| crystal | space group | functional | remark | K_0 [GPa] |
|---|---|---|---|---|
| MoSiC2 | P63mc | PET-OMAD-S (machine-learned potential) | - | 211 |
| VWN2 | #44 | PET-OMAD-S (machine-learned potential) | - | 346 |
| BaSrHf2O6 | #225 | MACE-MPA-0 (machine-learned potential) | - | 162 |
| ordered Sc0.8In0.2N | #71 | DFT-PBEsol | - | 209 |
| Si5C3Ge2 | #119 | MACE-MPA-0 (machine-learned potential) | doubtful: it relaxed to a cell whose proportions differ from the given one's by over 8% | 132 |
| Fe2CoNi | Pmmm | MACE-MPA-0 (machine-learned potential) | - | 147 |
| ordered In0.8Ga0.2Sb | #160 | PET-OMAD-S (machine-learned potential) | - | 42 |
| In2PAs | I-42d | DFT-PBE | - | 54 |
| CdHgTe2 | P-4m2 | PET-MAD-S 1.6 (machine-learned potential) | - | 38 |
| PdNiGeSi | #25 | DFT-PBEsol | - | 163 |
| In4Ga4As4BiSb3 | #160 | PET-OMat-S (machine-learned potential) | - | 44 |
| PtPdNi2Si2Ge2 | #6 | PET-OMat-S (machine-learned potential) | - | 143 |
| CdHfAs2O8 | #119 | DFT-PBEsol | - | 160 |
| Hf3SeS5 | P31m | PET-OMat-S+D3(BJ) (machine-learned potential) | - | 37 |
| PbSiGeC | #24 | PET-OMat-S (machine-learned potential) | - | 70 |
| Ta2Nb4CN2 | C2 | PET-OMat-S (machine-learned potential) | - | 244 |